Simulation summary

O1-NiO2 (P-3m1); PBE+D3(BJ); calculated largest energy gap near the Fermi level 0.847 eV; calculated HOMO-LUMO gap 0.847 eV
AgAuBi2K4 (C2/m); PBE; formation energy -0.39 eV atom⁻¹
rock salt AsY (001) surface, 11.7 Å film; PBE; DOS near EF (about ±0.2 eV) 0.085 states/eV per atom
GeSSe (P3m1), P_S center (site 1 of 2), 5.56% P; PBE+D3(BJ); cell length a 3.502 Å; unit-cell parameter c 11.65 Å; mean distance between the dopant and its 3 nearest neighbours 2.422 Å; relative change in volume per atom -0.607 %
ordered Mg0.5Cd0.5F2 (P4/mmm); PBEsol; atomic volume 11.6 Å3/atom
epsilon-Au3In; LDA; DOS near EF (about ±0.2 eV) 0.316 states/eV per atom
AlGaO6V2 (R3); AM05 (remark: doubtful); DOS near EF (about ±0.4 eV) 0.402 states/eV per atom; spin polarization near EF 91.12 %
PbS2SeSn, two-dimensional structure; LDA; formation energy -0.37 eV atom⁻¹
HfPtSi2 (Pmc21), neutral Si_Pt center, 32-atom cell; r2SCAN; average nearest-neighbor outward relaxation at the defect site 0.052 Å; largest atomic shift in the host crystal 0.154 Å
AlCrMo4N6 (R3); MS2 (remark: doubtful: the cell and its end members may not have kept one structure); ΔE_mix vs. R32 Mo2CrN3 and R32 Mo2AlN3 -6.596 meV per atom
B11 CuTi; PBEsol; DOS near EF (about ±0.2 eV) 0.616 states/eV per atom; mean carrier speed at the Fermi energy 3.655 10⁵ m/s
ordered Cd0.8Zn0.2Te (100) surface (Imm2), 6.9 Å film; r2SCAN (remark: doubtful: it includes the strain energy of another functional's geometry); surface energy per unit area 0.29 J m⁻²
TaSiC2 (P3m1), In substituting for Si (site 1 of 2), 1 in 8; r2SCAN; DOS near EF (about ±0.4 eV) 0.169 states/eV per atom
ordered Cd0.5Zn0.5Te (11-20) surface (P3m1), 8.8 Å film; HSE06; calculated direct gap Eg,dir 2.684 eV
Ge2N4Si (P21/m), neutral Si_Ge center (site 2 of 2), 28-atom cell, from the pure elements; LDA (remark: doubtful: it includes the strain energy of another functional's geometry); defect formation enthalpy ΔHf -2.41 eV
θ-CuGa2 (P4/mmm), neutral Ga vacancy, 24-atom cell, Ga-rich; PET-OMAD-S (machine-learned potential); defect formation enthalpy ΔHf 0.83 eV